HSE06 on r²SCAN geometries run on amorphous Ga2O3 (a-Ga2O3), Ga atom (neighbours O at 1.82, 1.84, 1.87 and 1.88 Å; nearest metal Ga at 2.91 Å; 4.51 Å from the defect) at an O vacancy (charge +1; the missing O was bonded to 4 Ga; nearest metals Ga at 1.7 Å, Ga at 2.1 Å, Ga at 2.2 Å, Ga at 2.3 Å and Ga at 3.3 Å) (remark: not checked against measurements; a learned potential made the glass; this method's Ga and In couplings were 30 to 70% too small in two measured radicals; the isotropic part lacks core polarization; this form is never the stable one in HSE06) finished: ⁶⁹Ga Fermi-contact hyperfine constant = 56.0 MHz, principal ⁶⁹Ga hyperfine coupling constant of smallest magnitude = 52.8 MHz, ⁶⁹Ga hyperfine tensor eigenvalue of second-largest magnitude = 53.0 MHz, principal value of A(⁶⁹Ga) with the largest magnitude = 62.3 MHz
RPBE on r²SCAN geometries run on tantalum silicide TaSi2 (space group P6_222), migration of the silicon vacancy, host-atom diffusion (remark: not checked against measurements; activation energies built on it missed their lab check) finished: barrier to migration parallel to the (001) plane = 0.67 eV, upper-bound activation energy for migration in three dimensions = 0.80 eV
r²SCAN+rVV10 run on Gd/Nb co-substituted ZrO2 (monoclinic, P21/c) with cation fractions of 12.5% and 12.5%, respectively, zero stress, one Zr24Gd4Nb4O64 special quasirandom structure (SQS) (remark: not checked against measurements) finished: average high-frequency dielectric constant ε_∞ = 5.03
optB88-vdW//rev-vdW-DF2 run on MoCp(NO) adsorbed on Mo(110) (remark: the same calculation in rev-vdW-DF2 missed its lab check) finished: E_f [Mo(s)/CH4(g)/NH3(g)/H2O(g)/H2(g) references] = 4.77 eV
LAK + Landauer transport run on Σ21 (541)[-111] symmetric tilt grain boundary in fcc Al (remark: the same calculation in r2SCAN missed its lab check) finished: RA product = 0.374 fΩ m², average electron reflection coefficient = 33.5 %, areal Landauer conductance = 0.8962 ×10¹⁵ S/m²
r²SCAN run on gallium nitride GaN, germanium-hydrogen pair (Ge_Ga–H_i), M_tot = 1 μ_B at q = +1, M_tot = 0 μ_B at q = 0, metastable state at q = 0 (remark: one charge is never the lowest (negative U); the pair isn't bound at some charges; such energies were too low in their lab check) finished: vertical optical ionization energy, electron to the conduction band, initial charge state 0 = 1.23 eV, E_em for hole capture at q = 0 (vertical, if radiative) = 1.14 eV
PBEsol on HSE06 geometries run on SiO2/Si0.25Ge0.75(001) with the substrate at its relaxed lattice constant, model's 3 Si atoms bonded to three O and one Ge in the Si0.25Ge0.75 in a stack (remark: atoms' shifts narrowly missed their lab check; one small model of the interface; the alloy is an ordered stand-in; the frozen core made Si's shifts 12% too large in test molecules) finished: mean initial-state Si 2p binding energy shift relative to the average in the Si0.25Ge0.75 interior = 1.10 eV, lowest initial-state Si 2p BE shift with respect to the average line position in the Si0.25Ge0.75 interior = 0.89 eV, highest initial-state contribution to the Si 2p XPS shift from the mean line inside the Si0.25Ge0.75 = 1.28 eV
transition-state theory on r²SCAN+rVV10 (no better than guessing on published processes) run on pristine Ru(0001) vs. AlN(0001) (top Al layer capped with 75% NH2 and 25% NH3), initial uptake of bis(ethylcyclopentadienyl)ruthenium after the inhibitor butanal (100 Pa; a full layer wherever it stays), at 10 Pa precursor (remark: this method missed its lab check on sticking probabilities; first steps on ideal surfaces, not a film's selectivity; this approach missed its lab check on selectivity; uptake on AlN is rough; uptake on Ru(0001) is rough) finished: log10 of the ratio of the uptake rate on Ru(0001) to that on AlN at 150 °C = 24.2, log10 of the ratio of the uptake rate on Ru(0001) to that on AlN at 250 °C = 19.3, log10 of the ratio of the uptake rate on Ru(0001) to that on AlN at 350 °C = 16.1
HSE06 run on wurtzite GaN alloyed with Mg and Ta at 4.17% and 2.08% of the cation sites, respectively, zero stress, one Ga45Mg2TaN48 special quasirandom structure (SQS) (remark: not checked against measurements) finished: longitudinal wave velocity along the c axis at constant electric displacement = 7.93 km/s
rev-vdW-DF2 run on Ge(100)-(2×1), with one H on each dimer atom, ordered monolayer of the alkene C14H28 (Ge-H* + R-CH=CH2 → Ge-CH2CH2R*, R = dodecyl), 3.13 molecules per nm², 1 per cell finished: number of gauche dihedrals in the tail chains = 0 per cell, average number of bonds anchoring the adsorbate to the surface = 1 per molecule, d(C_mol–Ge_surf) = 2.01 Å
transition-state theory with Eckart tunneling on PW6B95-D3(BJ)//ωB97X-D3(BJ) run on the gas-phase silylation Si(CH3)3(N(CH3)2) + Si2H6 → CH3N(CH3)Si(CH3)2SiH3 + SiH3CH3 (remark: not checked against measurements) finished: log10 k_HPL at 100 °C (k in cm³/molecule/s) = -60.5, log10 k_HPL at 200 °C (k in cm³/molecule/s) = -51.0, log10 k_HPL at 300 °C (k in cm³/molecule/s) = -44.9, log10 k_HPL at 400 °C (k in cm³/molecule/s) = -40.5
r²SCAN+rVV10 run on Si(100)-(2×1):NH2,H (one pair per dimer, NH2 confined to one side of the dimer row), reaction N-H* + SiMe3(NMe2) → N-SiMe3* + HNMe2 (SiMe3(NMe2) = (dimethylamino)trimethylsilane), 1.18 nm² surface unit cell finished: product-state length of the newly formed Si–N bond = 1.73 Å
scalar-relativistic LDA run on single gas-phase pair of neutral Mn and Xe atoms, zero of energy at infinitely separated atoms, lowest electronic state obtained (remark: not checked against measurements) finished: interaction energy at a separation of 1.3 Å = 48.11 eV, interaction energy at a separation of 1.4 Å = 32.16 eV, interaction energy at a separation of 1.5 Å = 21.62 eV, interaction energy at a separation of 1.6 Å = 14.52 eV, interaction energy at a separation of 1.8 Å = 6.685 eV, interaction energy at a separation of 2 Å = 3.160 eV
LAK ΔSCF on r²SCAN geometries run on amorphous In-Ga-Zn-O (In:Ga:Zn = 2:2:1), Ga atom (neighbours O at 1.88, 1.90, 1.97 and 2.12 Å; H at 1.66 Å; nearest metal Zn at 2.74 Å; 1.66 Å from the defect) at interstitial H (charge -1; as H on metal; nearest metals Ga at 1.7 Å, Zn at 1.8 Å, Zn at 2.7 Å, Ga at 3.0 Å and Ga at 3.1 Å) (remark: not checked against measurements; a learned potential made the glass; usually not the lowest form at this charge; without the cell's charged background, about 0.2 eV higher per unit of positive charge) finished: Ga 2p binding energy relative to the average for gallium in the defect-free film = -0.15 eV
r²SCAN+rVV10 run on hydroxylated monoclinic HfO2(-111), with 2.3 terminal OH and 2.3 bridging OH per nm², reaction O-Hf(NMe2)3* → O-HfH(NMe2)2* + MeN=CH2 (β-hydride elimination; following O-H* + Hf(NMe2)4 → O-Hf(NMe2)3* + HNMe2; the grafted Hf is bonded to two O of the surface), 1.31 nm² cell (remark: not checked against measurements) finished: ΔE to the non-interacting products (reaction energy) = 2.52 eV, reaction energy to the separated products at the best site found = 2.41 eV, surface reaction energy excluding product desorption = 1.71 eV, desorption energy of the volatile product = 0.81 eV
transition-state theory on rev-vdW-DF2//r²SCAN+rVV10 run on bare TiN(100), bis(ethylcyclopentadienyl)ruthenium adsorbed on a full inhibitor layer of butyltrihydroxysilane (bound by Si(nBu)(OH)3 → SiC4H11O3* + ½ H2; 5.6 per nm²), less one molecule per cell,, 1.78 nm² cell (remark: not checked against measurements; with estimated vibrations) finished: log10 of the first-order rate constant for molecular desorption in s⁻¹ at 150 °C = 12.6
HSE06 run on amorphous gallium zinc oxide (Ga:Zn = 1:1 in atomic ratio) with interstitial oxygen, at a site where it rests at charge 0 as a peroxide ion, with O bonded to Ga at 1.94 Å, Zn at 2.05 Å, Zn at 2.06 Å, and O bonded to Zn at 1.95 Å, Zn at 2.33 Å, Zn at 2.41 Å, Fermi level at the conduction band minimum, against ½O2 (remark: a learned potential made the glass; not checked against measurements, and a related check on crystals missed; a single hole may be bound too weakly; one site in one model) finished: defect formation energy, q = -1 = 0.02 eV
HSE06 run on L21 MgNi2Sn (remark: not checked against measurements) finished: product of bulk resistivity and electron mean free path, ρ₀λ, for constant mean free path = 8.18 ×10⁻¹⁶ Ω m²
one-shot HSE06 on r²SCAN+rVV10 orbitals and geometries run on a free-standing (010) film of 6 cation layers cut from antipolar orthorhombic (Pbca) Hf0.5Zr0.5O2, indexed on a 10.0 × 5.2 × 5.1 Å cell, Hf and Zr in alternate planes, at -3% biaxial strain, bare (remark: not checked against measurements; the k-mesh can miss a band edge) finished: average ionization potential of the two surfaces = 8.48 eV, mean electron affinity of the two faces = 3.35 eV, computed band gap (counting any surface states) = 5.13 eV
r²SCAN with semicore states run on amorphous InGaZnO4 (cooled at 3 K/ps), Zn atom (bonded to 4 O at 1.94 to 1.99 Å), defect-free, quenched sample 1 (remark: such values missed their lab check; a learned potential made the glass) finished: C_Q(⁶⁷Zn) = -21.3 MHz
harmonic transition-state theory on RPBE//rev-vdW-DF2 run on reaction Ir(MeCp)(cod)* + O* → Ir(cod)* + cyclo[C(CH3)(O)CHCHCHCH]* on Ir(111), cod: 1,5-cyclooctadiene (remark: the path may rise further; only an estimate, as no saddle converged) finished: log10 of the forward rate constant in site⁻¹ s⁻¹ at 200 °C and unit coverages = -2.4, log10 of the forward rate constant in site⁻¹ s⁻¹ at 300 °C and unit coverages = 0.1, log10 of the forward rate constant in site⁻¹ s⁻¹ at 400 °C and unit coverages = 1.8, 300 °C reverse rate constant per site at unit coverages, log10(k/s⁻¹) = -13.6
r²SCAN+rVV10 run on amorphous Al2SiO5, reaction Al-O + H2O → Al-OH + H-O of one molecule with one Al-O bond, at one 1.81 Å bond picked as typical, with the attacked Al bonded to 4 O, and the leaving O to 3 Al at angles of 110° and 115° to the bond, with the molecule beside it, before it reacts (remark: a learned potential made the glass; other bonds change too) finished: distance between the attacked Al and the leaving O = 1.82 Å, distance between the attacked Al and the O of the molecule = 4.48 Å, d(O_molecule–H_transferred) = 0.97 Å, interatomic distance between the departing O and the migrating H = 3.91 Å
r²SCAN+rVV10 run on β-Si3N4(0001) with 6.0 OH and 6.0 NH per nm², etch step (*N)2(*NH)Si(OH) + HF(g) → (*N)2SiF(OH)···*NH2 (HF adding across the Si-N back bond (to *NH), with a neighbouring group of the surface as the proton's relay), 1.50 nm² cell (remark: one edge is a state of the slab's back; the surface is metastable, as it has a lower form) finished: highest occupied level of the slab relative to the vacuum level before reaction = -6.62 eV, E_LUMO (slab, before reaction, vs. vacuum) = -2.00 eV
PBEsol on HSE06 geometries run on 4H-SiC (space group P63mc), Ti on Si's site next to a vacancy of Si, 4H polytype, charge -2, spin 1, on the hexagonal site of Si and the quasi-cubic site of Si, about Cs symmetry, nucleus: Ti with 4 C at 1.85 to 2.10 Å, part of the defect, 4.4 Å from the atom with the most spin (remark: transition-metal guests' couplings missed their lab check) finished: isotropic part of the ⁴⁷Ti hyperfine tensor = 0.07 MHz, A_dip(⁴⁷Ti) (A∥ = A_iso + 2A_dip) = 0.06 MHz